First-principles data

1. B$_4$MgY [No. 65], (1 1 1) facet: r2SCAN surface energy 2.07 J/m2
2. AlNaS$_3$Zn [No. 31]: r2SCAN energy of formation -1.23 eV/atom
3. AgAl$_5$ [No. 194]: r²SCAN, from the optical spectrum plasma energy of the free electrons 8.03 eV
4. HfOSe [No. 198]: r²SCAN+rVV10 density 9.38 g/cm³, energy above competing phases 46 meV/atom, cohesive energy 6.74 eV/atom
5. mercury titanate [No. 148]: r²SCANh volume 12.2 Å³/atom
6. Ga$_5$SbTe$_2$ [No. 121]: r²SCAN+rVV10 density 5.36 g/cm³, cohesive energy 3.08 eV/atom
7. La$_2$MgNS$_2$ [No. 164]: r²SCAN+rVV10, for the best-conducting or the mean polarisation photon energy at which transitions between bands give an ε2 of 1 for the best-conducting or the mean polarisation 0.89 eV
8. Al$_2$Au$_2$Ba$_2$O$_5$Sr [No. 1]: G0W0 with spin-orbit coupling calculated band gap 3.11 eV
9. pentaniobium trisilicide [No. 140], (1 1 4) facet: r2SCAN surface energy 2.56 J/m2
10. CNZr$_2$ [No. 194], (10-10) facet: r2SCAN surface energy 1.96 J/m2
11. tungsten mononitride [No. 221], (3 1 0) facet: r2SCAN work function 4.18 eV; vs measured: WN (phase not stated): work function = 5 eV
12. Ag$_2$LiSb [No. 139]: PBEsol density 7.91 g/cm³, energy above competing phases 14 meV/atom, states at Fermi level 0.22 per eV per atom